First-principles data

Q: What does PET-OMAD-S (machine-learned potential) give for the (100) surface plane of tin antimonide (SnSb) in Pmna, #53 (12.0 Å film)?
A: The surface energy per unit area is 0.33 J/m2.

Task: estimate the SevenNet-l3i5 (machine-learned potential) result for the (11-20) GaInNSb surface in R3m, #160 (3.9 Å film).
Answer: surface energy per unit area 0.22 J/m2

Task: estimate the PET-OMat-S (machine-learned potential) result for the (110) CsCl-type PdAl surface (8.6 Å film).
Answer: surface energy per unit area 1.07 J/m2

Task: estimate the MACE-MPA-0 (machine-learned potential) result for the (010) GeSc2SeTe3 surface in Imm2, #44 (5.7 Å film).
Answer: surface energy per unit area 0.15 J/m2

Q: What does PW91 give for the (100) α-cadmium(II) sulfate surface (9.9 Å film) (remark: doubtful: it includes the strain energy of another functional's geometry)?
A: The surface energy per unit area is 0.33 J/m2.

Task: estimate the PET-OMat-S (machine-learned potential) result for the (110) CuCoAs4 surface in P-1, #2 (11.6 Å film).
Answer: surface energy per unit area 0.28 J/m2

Q: What does r2SCAN+D3(BJ) give for the (11-20) surface of InGaP2 in P3m1 (6.0 Å film)?
A: The surface energy per unit area is 0.85 J/m2.

Task: estimate the DFT (PBE) result for the (100) AlSc2N3 surface in C2/m, #12 (13.8 Å film) (remark: doubtful: it includes the strain energy of another functional's geometry).
Answer: surface energy per unit area 2.81 J/m2

Q: What does DFT (PBE) give for the (001) surface of GeSiO4 in P21/c (9.4 Å film)?
A: The surface energy per unit area is 1.39 J/m2.

Task: estimate the PET-OMat-S (machine-learned potential) result for the (11-20) ordered Sn0.25Si0.75C surface in P3m1, #156 (4.8 Å film).
Answer: surface energy per unit area 2.12 J/m2

Task: estimate the DFT (r2SCAN) result for the (100) ordered Ba0.5Sr0.5F2 surface in P4/nmm, #129 (6.3 Å film).
Answer: surface energy per unit area 0.57 J/m2

Q: What does DFT (PBE) give for the (010) surface of WNbO4 in Cmmm (3.5 Å film) (remark: doubtful: it includes the strain energy of another functional's geometry)?
A: The surface energy per unit area is 1.25 J/m2.

Task: estimate the DFT (PBEsol) result for the (100) Ti3Zr2HfN6 surface in C2/m, #12 (9.3 Å film).
Answer: surface energy per unit area 2.74 J/m2

Task: estimate the DFT (PBEsol) result for the (100) surface of HfTiO4 in I-4m2 (3.9 Å film).
Answer: surface energy per unit area 0.74 J/m2

Task: estimate the MACE-MPA-0 (machine-learned potential) result for the (110) AgSe surface in F-43m, #216 (19.0 Å film).
Answer: surface energy per unit area 0.17 J/m2

Q: What does MACE-MPA-0 (machine-learned potential) give for the (010) surface of Li3AlGa2S3Se3 in Cm (16.5 Å film)?
A: The surface energy per unit area is 0.31 J/m2.

Task: estimate the PET-OMat-S (machine-learned potential) result for the (11-20) TiVCN surface in R3m, #160 (8.8 Å film).
Answer: surface energy per unit area 2.54 J/m2

Task: estimate the EAM (force field) result for the (111) L12 Au3Pd surface (4.7 Å film).
Answer: surface energy per unit area 1.03 J/m2

Q: What does PET-OMat-S (machine-learned potential) give for the (010) BiAgS surface in Pnma, #62 (8.8 Å film)?
A: The surface energy per unit area is 0.30 J/m2.

Q: What does PBE+D3(BJ) give for the (001) surface plane of low cristobalite (silicon dioxide) (5.3 Å film) (remark: doubtful: it includes the strain energy of another functional's geometry)?
A: The surface energy per unit area is 2.07 J/m2.
In experiments on SiO2 (phase not stated), the mean surface energy is 0.287 J/m².

Task: estimate the DFT (PBE) result for the (010) AlIn2As2Sb surface in Imm2, #44 (8.7 Å film) (remark: doubtful: it includes the strain energy of another functional's geometry).
Answer: surface energy per unit area 0.48 J/m2

Task: estimate the DFT (r2SCAN) result for the (100) CsCNS surface in Pnma, #62 (11.9 Å film).
Answer: surface energy per unit area 0.14 J/m2

Task: estimate the DFT (PBE) result for the (100) InSc5N6 surface in C2/m, #12 (4.8 Å film) (remark: doubtful: it includes the strain energy of another functional's geometry).
Answer: surface energy per unit area 3.07 J/m2

Q: What does DFT (PBE) give for the (11-20) ordered Hg0.5Cd0.5Se0.5Te0.5 surface in R3m, #160 (6.8 Å film)?
A: The surface energy per unit area is 0.18 J/m2.

Q: What does MACE-MPA-0+D3(BJ) (machine-learned potential) give for the (11-20) ordered Ga0.5Al0.5N surface in P3m1, #156 (4.8 Å film)?
A: The surface energy per unit area is 2.30 J/m2.

Q: What does PET-MAD-S 1.6 (machine-learned potential) give for the (010) W6C5 surface in C2/m, #12 (9.1 Å film)?
A: The surface energy per unit area is 2.88 J/m2.

Q: What does MEAM (force field) give for the (100) Ni3Co surface in I4/mmm, #139 (3.5 Å film)?
A: The surface energy per unit area is 1.93 J/m2.

Q: What does DFT (r2SCAN) give for the (100) PtHfGe2 surface in Pmn21, #31 (5.8 Å film) (remark: doubtful: it includes the strain energy of another functional's geometry)?
A: The surface energy per unit area is 1.47 J/m2.

Q: What does DFT (PBE) give for the (101) Zr2Zn surface in I4/mmm, #139 (6.3 Å film)?
A: The surface energy per unit area is 1.63 J/m2.

Q: What does MACE-MPA-0 (machine-learned potential) give for the (10-10) AlSc2 surface in P63/mmc, #194 (4.2 Å film)?
A: The surface energy per unit area is 1.34 J/m2.

Q: What does MACE-MPA-0 (machine-learned potential) give for the (11-20) InY2 surface in P63/mmc, #194 (10.6 Å film)?
A: The surface energy per unit area is 0.99 J/m2.

Q: What does DFT (r2SCAN) give for the (110) surface of TaP in I41md (8.2 Å film) (remark: doubtful: it includes the strain energy of another functional's geometry)?
A: The surface energy per unit area is 2.39 J/m2.